Compound	Symmetry	Case	Method	Remark	Result	measured
rhombohedral Pb8Si7C	R3m	-	DFT-PBEsol	-	minimum optical phonon frequency ω_min at the Γ point (imaginary modes negative) 10.87 cm-1	-
tetragonal YCo2NiB	P4/mmm	-	DFT-HSE06	doubtful: a missing or small moment may come from starting with too little spin, or none	minimum optical phonon frequency ω_min at the Γ point (imaginary modes negative) 109.6 cm-1	-
Ga3AsSb2	Pmm2	-	DFT-PBEsol	-	minimum optical phonon frequency ω_min at the Γ point (imaginary modes negative) 43.99 cm-1; lattice thermal conductivity (κ_xx + κ_yy + κ_zz)/3 at 300 K 16.08 W m⁻¹ K⁻¹; average lattice thermal conductivity of the isotopically pure crystal at 300 K 16.31 W m⁻¹ K⁻¹	-
B4N2PAs	R3m	+2.4% uniaxial strain along [11-20]	SevenNet-l3i5 (machine-learned potential)	-	minimum optical phonon frequency ω_min at the Γ point (imaginary modes negative) 136.3 cm-1	-
trigonal Si7Ge9	P3m1	under uniaxial strain of +1.6% in the [0001] direction	DFT-r2SCAN	-	minimum optical phonon frequency ω_min at the Γ point (imaginary modes negative) 39.68 cm-1	-
monoclinic SnMoS4	Cm	under biaxial strain of +4.5% in the (100) plane	rVV10	-	minimum optical phonon frequency ω_min at the Γ point (imaginary modes negative) 56.31 cm-1	-
chalcopyrite CuBSe2	I-42d	+1.5% biaxial strain in the (001) plane, other dimensions held	r2SCAN+D3(BJ)	-	minimum optical phonon frequency ω_min at the Γ point (imaginary modes negative) 76.46 cm-1; average ε_∞ 8.820; long-wavelength index of refraction (isotropic average) 2.970	-
tetragonal CdZnGeSe4	I-4	under uniaxial strain of -2.4% in the [100] direction	DFT-PBEsol	-	minimum optical phonon frequency ω_min at the Γ point (imaginary modes negative) 61.10 cm-1	-
BaLaCu2Ge2	P4mm	-	DFT-PBEsol	-	minimum optical phonon frequency ω_min at the Γ point (imaginary modes negative) 61.72 cm-1; phonon-limited in-plane resistivity ρ_ab at 300 K 37.63 μΩ cm; phonon-limited resistivity along the c axis at 300 K 307.1 μΩ cm; λ_ep 0.341; average distance an electron travels between collisions at 300 K 5.785 nm	-
Al3BPAsSb2	Amm2	-	PBEsol+D3(BJ)-ATM	doubtful	minimum optical phonon frequency ω_min at the Γ point (imaginary modes negative) 42.55 cm-1	-
CaF2	P42/mnm	-	DFT-PBEsol	-	minimum optical phonon frequency ω_min at the Γ point (imaginary modes negative) 41.33 cm-1; lattice thermal conductivity (κ_xx + κ_yy + κ_zz)/3 at 300 K 7.930 W m⁻¹ K⁻¹; lattice thermal conductivity perpendicular to the c axis at 300 K 6.554 W m⁻¹ K⁻¹; c-axis κ_lat at 300 K 10.68 W m⁻¹ K⁻¹; average lattice thermal conductivity of the isotopically pure crystal at 300 K 7.956 W m⁻¹ K⁻¹	CaF2 (Fm-3m): thermal conductivity 9.7 W/(m K) (Kodak Irtran 3); CaF2 (phase not stated): thermal conductivity 9.7 W/(m K) (298 K, undoped)
CaPdGa2Ge	I4mm	-	DFT-HSE06	-	minimum optical phonon frequency ω_min at the Γ point (imaginary modes negative) 104.4 cm-1	-
tetragonal Ag2InBS4	I-4	-	r2SCAN+D3(BJ)	-	minimum optical phonon frequency ω_min at the Γ point (imaginary modes negative) 23.65 cm-1; average ε_∞ 6.839; long-wavelength index of refraction (isotropic average) 2.615	-
hexagonal VFeP	P6_3/mmc	-	DFT-PBEsol	-	minimum optical phonon frequency ω_min at the Γ point (imaginary modes negative) -130.7 cm-1	-
MnP-type NiSi	Pnma	-	MACE-MPA-0 (machine-learned potential)	-	minimum optical phonon frequency ω_min at the Γ point (imaginary modes negative) 144.7 cm-1	-
triclinic MgGaAlSeS2Te	P1	under biaxial strain of +0.8% in the (001) plane	DFT-PBEsol	-	minimum optical phonon frequency ω_min at the Γ point (imaginary modes negative) 70.54 cm-1; average ε_∞ 6.237; long-wavelength index of refraction (isotropic average) 2.497	-
AuPt2Zn	P4/mmm	-	DFT-HSE06	-	minimum optical phonon frequency ω_min at the Γ point (imaginary modes negative) 87.88 cm-1	-
monoclinic Ag2CdSiSe3Te	Cm	under biaxial strain of +3% in the (100) plane	DFT-HSE06	-	minimum optical phonon frequency ω_min at the Γ point (imaginary modes negative) 31.14 cm-1	-
orthorhombic K2Li4PSb	Pmm2	-	HISS	-	minimum optical phonon frequency ω_min at the Γ point (imaginary modes negative) 60.67 cm-1	-
ε-Fe3N	-	-	DFT-r2SCAN	-	minimum optical phonon frequency ω_min at the Γ point (imaginary modes negative) 82.13 cm-1	-
cubic Nb3Ta	Fm-3m	-	SOGGA	-	minimum optical phonon frequency ω_min at the Γ point (imaginary modes negative) 147.3 cm-1	-
L12 Au3Li	-	in the Au3Cu lattice	DFT-PBEsol	-	minimum optical phonon frequency ω_min at the Γ point (imaginary modes negative) 94.72 cm-1; λ_ep 0.234; average distance an electron travels between collisions at 300 K 22.16 nm	-
wurtzite CdS	-	under uniaxial strain of -2% in the [0001] direction	DFT-r2SCAN	-	minimum optical phonon frequency ω_min at the Γ point (imaginary modes negative) 41.92 cm-1; average ε_∞ 5.397; long-wavelength index of refraction (isotropic average) 2.323	unstrained CdS (P63mc): electronic permittivity 5.27 (298 K); unstrained CdS (wurtzite, P63mc): refractive index 2.529
SnSi2Ge2	Cm	-	DFT-r2SCAN	-	minimum optical phonon frequency ω_min at the Γ point (imaginary modes negative) 61.23 cm-1	-